Simulation summary

crystal	symmetry	measured	method	formation energy from the elements [eV per atom]
Mn2RuBr7	C2/m	-	r²SCAN+U+rVV10	-0.89
CSbSm<sub>3</sub>	#221	-	r²SCAN	-0.71
Si2O3Br2	I41	-	r²SCAN	-2.23
FeS<sub>5</sub>Tl<sub>2</sub>	#5	-	r²SCAN	-0.29
CaTaO2N	Pmc21	-	PBE	-2.39
HfMnO<sub>6</sub>Pb<sub>2</sub>	#146	-	r²SCAN	-2.22
FeO	#119	FeO (Fm-3m): formation enthalpy -271.9 kJ/mol (298 K)	r²SCAN+U	-1.36
CrFeHO<sub>5</sub>	#2	-	r²SCAN+U	-1.55
Fe<sub>2</sub>MnNiO<sub>6</sub>	#146	-	r²SCAN+U	-1.66
BPt<sub>6</sub>Rh<sub>2</sub>	#194	-	r²SCAN	-0.10
BO<sub>4</sub>W	#141	-	r²SCAN	-2.27
BaI<sub>5</sub>Na<sub>4</sub>	#129	-	r²SCAN	-1.49
K<sub>3</sub>O<sub>12</sub>U<sub>4</sub>	#166	-	r²SCAN+U	-3.17
AlPt	#225	AlPt (P213): formation enthalpy -47.95 kcal/mol (298 K)	r²SCAN	-0.62
ordered Ba<sub>0.75</sub>Sr<sub>0.25</sub>I<sub>2</sub>	#139	-	r²SCAN	-2.03
LiO<sub>8</sub>V<sub>4</sub>	#12	-	r²SCAN+U	-2.44
Ba2PbMnO6	Fm-3m	-	PBE	-1.89
Ge<sub>6</sub>Nd<sub>2</sub>Pd	#38	-	r²SCAN	-0.56
AsLa<sub>2</sub>LiS<sub>3</sub>Sr	#31	-	r²SCAN	-2.05
Co<sub>2</sub>Ga<sub>6</sub>Ni<sub>3</sub>	#123	-	r²SCAN	-0.29
AlAuLiMn	#216	-	r²SCAN	-0.39
B<sub>4</sub>H<sub>16</sub>Th	#121	-	r²SCAN+rVV10	-0.25
FeO<sub>3</sub>Zn	#2	-	r²SCAN	-1.47
C<sub>3</sub>Ca<sub>2</sub>	#64	-	r²SCAN	-0.28